{"compound": "CsRb2InBi2 intermetallic", "space_group": "Ibam", "method": "r2SCAN+rVV10", "field gradient Vzz (Bi) [×10²¹ V/m²]": -57.7, "field gradient's asymmetry (Bi)": 0.24, "quadrupole coupling size (Bi) [MHz]": 589, "highest NQR line (Bi) [MHz]": 97.7}
{"compound": "MnN", "space_group": "C2/m", "method": "r2SCAN", "volume [Å³/atom]": 11}
{"compound": "TiNi2P2", "space_group": "P-3m1", "method": "r2SCAN", "mean interband ε2 from 800 to 2500 nm": 20}
{"compound": "lanthanum yttrium zirconium nitride LaY2ZrN4", "space_group": "P2/m", "method": "r2SCAN", "reflectance (450 nm) [%]": 23, "reflectance (550 nm) [%]": 18, "reflectance (633 nm) [%]": 11, "reflectance (650 nm) [%]": 9}
{"compound": "NiLaAsN", "space_group": "P4/nmm", "method": "r2SCAN", "mean interband ε2 from 800 to 2500 nm": 9.3}
{"compound": "Li3SbSe3", "space_group": "R3c", "method": "r2SCAN", "electrons per atom (filled shells, Sb 5s)": 1.8, "band centre from the valence band top (filled shells, Sb 5s) [eV]": -8.12, "electrons per atom (filled shells, Sb 5p)": 2.6, "electrons per atom (filled shells, Se 4p)": 4.9, "band centre from the valence band top (filled shells, Se 4p) [eV]": -1.66}
{"compound": "barium bismuth thorium oxide Ba3Bi2ThO9", "space_group": "P-3m1", "method": "r2SCAN", "volume [Å³/atom]": 17}
{"compound": "Ta4InTe6Se2", "space_group": "Imm2", "method": "r2SCAN+rVV10", "mean Bader basin volume (In) [Å³]": 22.7, "mean Bader basin volume (Ta) [Å³]": 16.0, "mean Bader basin volume (Te) [Å³]": 33.7, "mean Bader basin volume (Se) [Å³]": 29.1}
{"compound": "Rb3PuAs2O8", "space_group": "C2/m", "method": "HSE06", "calculated band gap [eV]": 3.3}
{"compound": "LiCl·H2O", "space_group": "Cmcm", "method": "r2SCAN", "field gradient Vzz (O) [×10²¹ V/m²]": -13.8, "field gradient's asymmetry (O)": 0.77, "quadrupole coupling size (O) [MHz]": 8.57, "highest NQR line (O) [MHz]": 2.36, "field gradient Vzz (H) [×10²¹ V/m²]": 3.63, "field gradient's asymmetry (H)": 0.13}
{"compound": "AgPtRhO4", "space_group": "Imma", "method": "r2SCAN shifted to the HSE06 gap", "refractive index at long wavelengths": 2.70, "electronic permittivity": 7.30, "refractive index at 589 nm": 3.03, "birefringence at long wavelengths": 0.058, "birefringence at 589 nm": 0.136, "onset of direct absorption at 1 per μm [eV]": 2.40}
{"compound": "ScNi7 intermetallic", "space_group": "Fm-3m", "method": "r2SCAN", "shear modulus [GPa]": 79.3, "Young's modulus [GPa]": 207, "Poisson ratio": 0.31, "density [g/cm³]": 8.29, "hydrostatic bulk modulus [GPa]": 180, "universal anisotropy index": 0.99}
{"compound": "Ag9Au2Sb", "space_group": "P4/mmm", "method": "r2SCAN", "electrons per atom (filled shells, Ag 4d)": 9.9, "band centre from the Fermi level (filled shells, Ag 4d) [eV]": -4.79, "electrons per atom (filled shells, Au 5d)": 9.8, "band centre from the Fermi level (filled shells, Au 5d) [eV]": -4.30, "electrons per atom (filled shells, Sb 5s)": 1.8, "band centre from the Fermi level (filled shells, Sb 5s) [eV]": -9.50}
{"compound": "HfFeB3", "space_group": "Cmcm", "method": "r2SCAN", "volume [Å³/atom]": 9}
{"compound": "lanthanum silver zinc arsenide LaAgZnAs2", "space_group": "P3m1", "method": "r2SCAN", "mean Bader basin volume (La) [Å³]": 22.1, "mean Bader basin volume (Ag) [Å³]": 20.9, "mean Bader basin volume (Zn) [Å³]": 16.2, "mean Bader basin volume (As) [Å³]": 27.4}
{"compound": "SrNb(BO3)2", "space_group": "P-1", "method": "r2SCAN", "field gradient Vzz (Sr) [×10²¹ V/m²]": -3.52, "field gradient's asymmetry (Sr)": 0.59, "quadrupole coupling size (Sr) [MHz]": 26.0, "highest NQR line (Sr) [MHz]": 4.20, "field gradient Vzz (Nb) [×10²¹ V/m²]": 8.07, "field gradient's asymmetry (Nb)": 0.37}